First-principles data

Crystal, Space group, System, Theory, Remark, Result
HfO2:Sr (6.25 cat%) in the monoclinic P21/c phase with compensating V_O on 3.12% of sites, -, "in-plane lattice fixed to the polar phase's (001) plane at +2% biaxial strain, most stable orientation of this phase, one Hf30Sr2O62 special quasirandom structure", LDA, not checked against measurements, "direction-averaged clamped-strain static permittivity 17.7; static permittivity normal to the film at fixed strain, with its long axis in the film's plane and its twofold axis in the film's plane 19.4; ε∞ (mean) 4.84; smallest principal component of the clamped static dielectric tensor 15.2; intermediate principal value of the clamped static dielectric tensor 18.2; largest principal static dielectric constant at fixed strain 19.8"
BaRhGe3, I4mm, at the r2SCAN equilibrium geometry, r2SCAN, -, ballistic conductance per unit area across the (001) plane 0.402 ×10¹⁵ S/m²; ballistic conductance per unit area across the (100) plane 0.343 ×10¹⁵ S/m²; ballistic conductance per unit area across the (110) plane 0.335 ×10¹⁵ S/m²; ballistic conductance per unit area across the (101) plane 0.370 ×10¹⁵ S/m²; ballistic conductance per unit area across the (111) plane 0.349 ×10¹⁵ S/m²
Os, P63/mmc, "(0001) I1 intrinsic stacking fault, ε⊥ = +3% (tension positive), energies as enthalpies at the resulting constant normal stress", RPBE on r2SCAN geometries, not checked against measurements, fault energy per unit area 282 mJ/m²
Br-terminated Ge(100)-(2×1) (one Br per dimer atom), -, "etch step (*Ge)2GeBr2 + HBr(g) → (*Ge)GeBr3 + *GeH (HBr breaking the Ge-Ge back bond; once the site has reacted with 1 Br2), 1.28 nm² supercell", RPBE//r2SCAN+rVV10, r2SCAN+rVV10 missed its lab check on barriers; includes the strain of a crowded layer; one ligand starts as a bridge to another atom; other bonds change too, energy barrier from the adsorbed reactants to the transition state 2.60 eV; ΔE‡ measured from the separated reactants 2.62 eV; reverse barrier 0.45 eV
monoclinic Ga2O3, -, "Pd incorporated on the Ga sublattice (Pd_Ga), lowest formation energy configuration for each q", r2SCAN, the supercell may bias an open shell's anisotropy; not checked against measurements, "lowest principal value of the force dipole tensor at defect charge q = 0 (positive when it dilates the crystal) 3.2 eV; second-largest principal component of the elastic dipole tensor for charge state 0 (positive if the defect expands the lattice) 4.4 eV; highest principal component of the elastic dipole tensor, P_max (charge state 0, positive for expansion of the host) 9.2 eV"
InP, F-43m, "substitutional N solute on the P site at a coherent (111) twin boundary, rotational twin, q = 0, referenced to the corresponding bulk site", r2SCAN (VASP), not checked against measurements, site energy at 1.3 Å from the fault center toward the cation face (hexagonal stacking) -0.010 eV; site energy E_site in cubic (ABC) stacking at a distance of 2.1 Å from the central plane of the fault in the anion-face direction 0.008 eV; relative energy of the site with local cubic stacking 4.7 Å from the fault midplane on the cation-face side 0.002 eV; site energy E_site in cubic (ABC) stacking at a distance of 5.6 Å from the central plane of the fault in the anion-face direction 0.000 eV
gas-phase abstraction Pt(CH3)2(cod) + H → Pt(cyclo[CH2CH2CHCHCH2CHCHCH])(CH3)2 + H2, -, "cod: 1,5-cyclooctadiene", PW6B95-D3(BJ)//ωB97X-D3(BJ), the same calculation in ωB97M-V missed its lab check on transition metals' reaction enthalpies, ΔrH(298 K) -67.7 kJ mol⁻¹
gaseous Fe(CO)3(CNMe), -, name: tricarbonyl(methyl isocyanide)iron, ωB97X-D3(BJ), a ground state's spin is unsure, Hirshfeld atomic charge of Fe -0.04 e; Hirshfeld fragment charge of each CO ligand -0.06 e; Hirshfeld charge on the methyl isocyanide ligand 0.22 e; Hirshfeld spin on Fe 1.80; ρ_spin per CO ligand (Hirshfeld) 0.01; Hirshfeld spin population on the methyl isocyanide ligand 0.15
aqueous oxidation of the Si-Si bond of SiH2(OH)-SiH2CH3 (a cluster model of carbon-doped silicon) by peracetic acid, -, "3 additional explicit water molecules, 1 M etchant, stepwise oxidation", LC-ωPBE-D3(BJ)/SMD//B3LYP-D4, this method missed its lab check, "free energy of the pre-reaction complex with respect to the isolated reactants at 25 °C 18.2 kJ mol⁻¹; Gibbs energy change from the separated reactants to the first intermediate (adduct) at 25 °C 72.9 kJ mol⁻¹; relative Gibbs energy of the adduct INT2 (25 °C, separated reactants as zero) 36.3 kJ mol⁻¹; Gibbs energy of the third transition state relative to the separated reactants (2 Si-O bonds form, Si-Si breaks and O-O breaks, 25 °C) 95.0 kJ/mol; ΔG(separated reactants → product complex) at 25 °C -524.3 kJ mol⁻¹"
α-cristobalite SiO2(101) at a coverage of 4.9 NH2 nm⁻², -, "band of the symmetric N-H stretch of weakly hydrogen-bonded NH2 bonded to Si (the higher in wavenumber of 2 such; 2 modes per cell) at the reacting site before the step N-H* + Hf(NEtMe)4 → N-Hf(NEtMe)3* + HNEtMe, 1.6 nm² supercell", PBEsol, one of several forms of this termination, average length of the bonds undergoing the stretching vibration 1.032 Å
bare TiN(100), -, "As atom (bonded to 3 H, and to Ti of the surface) of intact adsorbed AsH3, coverage 0.86 per nm²", r2SCAN on r2SCAN+rVV10 geometries, -, "Bader effective charge of arsenic in the ground state 0.68 e; Bader charge of As with the core hole (hole charge included) 0.34 e; number of electrons gained by the adsorbate on core-hole formation from Bader analysis, which overestimates the charge transfer 0.83"
a-InGaZnO (In:Ga:Zn = 1:1:4), -, "O atom (bonded to 1 In, 1 Ga and 1 Zn; to 1 In, 1 Ga and 2 Zn without the defect; 2.10 Å from the defect) at an O vacancy holding one H (charge -1; as H on metal; the missing O was bonded to 1 In, 1 Ga and 2 Zn; nearest metals Zn at 1.6 Å, In at 1.6 Å, Zn at 2.1 Å, Zn at 2.4 Å and Ga at 2.9 Å)", r2SCAN, "such values missed their lab check; a learned potential made the glass; it may ionize in a larger cell; metals trap two of the electrons, and in HSE06 such forms are almost never as stable as charge +1", ¹⁷O C_Q 3.41 MHz; asymmetry ηQ of the quadrupole coupling tensor 0.72